Computed values

Q: What does r²SCAN give for a neutral Li interstitial in MgMnO2 (C2/m) (32-atom cell, from the pure elements)?
A: The defect formation energy is 3.54 eV.

Q: What does PET-OMat-S (machine-learned potential) give for a neutral Mg-on-In antisite (next to 3 Ca and 6 Mg) in CaMgIn (P31m) (27-atom cell, from the pure elements)?
A: The defect formation energy is 0.95 eV.

Task: estimate the HSE06 result for neutral Ti on the Nb site in orthorhombic Ti2NbAl3 (No. 65) (relative to the pure elements, supercell of 36 atoms) (remark: doubtful: it includes the strain energy of another functional's geometry).
Answer: defect formation energy -0.06 eV

Q: What does r²SCAN give for neutral P on the Cu site (4-fold site) in triclinic Zr2Cu2P3 (No. 2) (relative to the pure elements, supercell of 28 atoms)?
A: The defect formation energy is 2.22 eV.

Task: estimate the SevenNet-0 (machine-learned potential) result for neutral Li at an interstitial site in triclinic HfTi2O6 (No. 1) (relative to the pure elements, supercell of 36 atoms).
Answer: defect formation energy -2.46 eV

Task: estimate the r²SCAN result for a neutral missing O atom (4-fold site) in rhombohedral V6WO12 (No. 148) (relative to the pure elements, supercell of 38 atoms).
Answer: defect formation energy 5.12 eV

Task: estimate the AM05 result for neutral H at an interstitial site in tetragonal BaMg2Ag4 (No. 139) (relative to the pure elements, supercell of 28 atoms) (remark: doubtful: it includes the strain energy of another functional's geometry).
Answer: defect formation energy -0.01 eV

Task: estimate the r²SCAN result for a neutral missing Sc atom (next to 4 Hf and 8 Zr) in tetragonal Sc2HfZr4Ti (No. 123) (relative to the pure elements, supercell of 32 atoms).
Answer: defect formation energy 2.37 eV

Task: estimate the PBEsol result for a neutral Cu-on-Pd antisite in Pd2CuIn4 (R-3m) (28-atom cell, from the pure elements).
Answer: defect formation energy 0.97 eV

Task: estimate the PET-MAD-S 1.6 (machine-learned potential) result for a neutral He interstitial in Pd2AgSn (P4/mmm) (32-atom cell, from the pure elements).
Answer: defect formation energy 2.78 eV

Task: estimate the r2SCAN+rVV10 result for a neutral missing Zr atom (site 1 of 2) in tetragonal Zr3TiN4 (No. 139) (relative to the pure elements, supercell of 32 atoms).
Answer: defect formation energy 3.40 eV

Task: estimate the PBEsol result for a neutral Al-on-Pt antisite in Sr3Pt4Al4 (I-42m) (33-atom cell, from the pure elements).
Answer: defect formation energy 2.06 eV

Q: What does r²SCAN give for a neutral Si-on-Co antisite in Sr2RuCoSi2 (P-4m2) (24-atom cell, from the pure elements)?
A: The defect formation energy is 1.17 eV.

Task: estimate the PET-OMat-S (machine-learned potential) result for a neutral missing C atom (next to 1 Cr and 5 Ti) in tetragonal CrTi3C2N2 (No. 99) (relative to the pure elements, supercell of 32 atoms).
Answer: defect formation energy 0.58 eV

Task: estimate the SG4 result for a neutral missing Zn atom in triclinic BaAg10Zn2 (No. 2) (relative to the pure elements, supercell of 26 atoms) (remark: doubtful: it includes the strain energy of another functional's geometry).
Answer: defect formation energy 1.25 eV

Task: estimate the TM result for a neutral missing As atom (site 6 of 6) in orthorhombic In6GaPAs6 (No. 44) (relative to the pure elements, supercell of 28 atoms) (remark: doubtful: it includes the strain energy of another functional's geometry).
Answer: defect formation energy 2.17 eV

Q: What does HSE06 give for a neutral missing Al atom in tetragonal Rh2CoAl4 (No. 123) (relative to the pure elements, supercell of 28 atoms) (remark: doubtful: it includes the strain energy of another functional's geometry)?
A: The defect formation energy is 2.49 eV.

Task: estimate the TM result for a neutral missing Nb atom in tetragonal TaNbAl2 (No. 123) (relative to the pure elements, supercell of 32 atoms).
Answer: defect formation energy 2.11 eV

Task: estimate the LDA result for a neutral In interstitial in Mg9In2Sn (P4/mmm) (24-atom cell, from the pure elements) (remark: doubtful).
Answer: defect formation energy 2.37 eV

Q: What does LDA give for a neutral missing Zn atom in hexagonal LaAg3Zn2 (No. 191) (relative to the pure elements, supercell of 36 atoms) (remark: doubtful: it includes the strain energy of another functional's geometry)?
A: The defect formation energy is 1.26 eV.

Task: estimate the r2SCAN+rVV10 result for a neutral Cs vacancy in Cs2TlCl5 (I4mm) (32-atom cell, from the pure elements) (remark: doubtful: it includes the strain energy of another functional's geometry).
Answer: defect formation energy 6.15 eV

Task: estimate the r²SCAN result for a neutral Pd vacancy in RbKPdBr4 (Pmmm) (28-atom cell, from the pure elements).
Answer: defect formation energy 2.92 eV

Q: What does PET-MAD-S 1.6 (machine-learned potential) give for neutral Al on the Rh site in cubic MgIrRhAl (No. 216) (relative to the pure elements, supercell of 32 atoms)?
A: The defect formation energy is 0.95 eV.

Q: What does r²SCAN give for neutral P on the As site in rhombohedral La8As3PSe4 (No. 166) (relative to the pure elements, supercell of 32 atoms)?
A: The defect formation energy is -0.06 eV.

Task: estimate the PBEsol result for a neutral missing Pt atom in orthorhombic Ti3Pt2PdZn2Al (No. 38) (relative to the pure elements, supercell of 27 atoms).
Answer: defect formation energy 3.87 eV

Q: What does PBEsol give for a neutral missing Sc atom (14-fold site) in rhombohedral Sc3Pt4In (No. 166) (relative to the pure elements, supercell of 32 atoms)?
A: The defect formation energy is 3.48 eV.

Q: What does vdW-DF-C09 give for a neutral missing Al atom (site 1 of 2) in triclinic In4GaAl2As7 (No. 1) (relative to the pure elements, supercell of 28 atoms) (remark: doubtful: it includes the strain energy of another functional's geometry)?
A: The defect formation energy is 3.20 eV.

Task: estimate the HSE06 result for a neutral missing Mo atom in hexagonal Ni2Mo3O8 (No. 186) (relative to the pure elements, supercell of 26 atoms).
Answer: defect formation energy 4.88 eV

Task: estimate the vdW-DF-C09 result for a neutral missing Zr atom in hexagonal Sc2ZrS3 (No. 194) (relative to the pure elements, supercell of 36 atoms) (remark: doubtful: it includes the strain energy of another functional's geometry).
Answer: defect formation energy 1.58 eV

Task: estimate the HSE06 result for a neutral missing Cu atom in tetragonal ZrNbCu2Si4 (No. 99) (relative to the pure elements, supercell of 32 atoms) (remark: doubtful: it includes the strain energy of another functional's geometry).
Answer: defect formation energy 1.39 eV

Task: estimate the PET-OMat-S (machine-learned potential) result for a neutral missing Ag atom (next to 6 Ag and 8 Sc) in orthorhombic Sc3CoAg2 (No. 65) (relative to the pure elements, supercell of 36 atoms).
Answer: defect formation energy 1.39 eV

Q: What does PBEsol give for a neutral missing Fe atom in hexagonal Sr3FeN3 (No. 176) (relative to the pure elements, supercell of 28 atoms)?
A: The defect formation energy is 4.48 eV.